Computed values

r2SCAN+rVV10 run on a-Al₂O₃ slab with 7.2 surface OH per nm², Mo(C6H6)2 adsorbed on a full inhibitor layer of acetylacetone (enol) (bound by Hacac + OH* → C5H7O2* + H2O; 3.6 per nm²), less one molecule per cell,, 1.11 nm² of surface per supercell (remark: one patch of a glass that a learned potential made; the slab has a lower form) finished: d(Mo_mol···H_inh), shortest = 3.25 Å, elevation of the precursor's Mo above the highest non-hydrogen atom of the undisturbed layer = 2.0 Å, total Bader charge of the adsorbed molecule = 0.01 e